DFT results

low-cristobalite SiO2(101) (single-silanol coverage: 4.9 nm⁻²), band of the symmetric Si-O stretch of O bonded to C and Si (mixed with the skeletal bend at Si bonded to C and three O; one mode per cell) at the reacting site after the step O-H* + SiPh(OMe)3 → O-SiPh(OMe)2* + MeOH, lateral cell size 1.6 nm² by r²SCAN+rVV10 (remark: such values missed their lab check in r2SCAN+rVV10; the product may have lower forms) → harmonic vibrational frequency 781 1/cm